Simulation summary

With r²SCAN+rVV10, we obtain for an orthorhombic LiC(011)/InSe(0001) (P6_3/mmc) stack a work of separation (WoS) of 0.220 J m⁻², a shortest interfacial contact distance of 2.98 angstrom and an interface dipole potential step ΔV of -0.0554 eV.